Simulation summary

gas-phase reaction SnMeCl3 → SnCl3 + Me / a collision-limit estimate on ωB97M-V//PBE0-D3(BJ) (remark: not checked against measurements) / upper limit of log10 k∞ (k∞ in s⁻¹) at 200 °C -13.3 / upper limit of log10 k∞ (k∞ in s⁻¹) at 300 °C -7.8 / upper limit of log10 k∞ (k∞ in s⁻¹) at 400 °C -3.9
gas-phase reaction Fe(CO)4(py) → Fe(CO)3(py) + CO, py: pyridine / a collision-limit estimate on ωB97M(2)//PBE0-D3(BJ) (remark: not checked against measurements; far from the other functionals; a ground state's spin is unsure) / upper limit of log10 k∞ (k∞ in s⁻¹) at 200 °C -3.8 / upper limit of log10 k∞ (k∞ in s⁻¹) at 300 °C 0.3 / upper limit of log10 k∞ (k∞ in s⁻¹) at 400 °C 3.2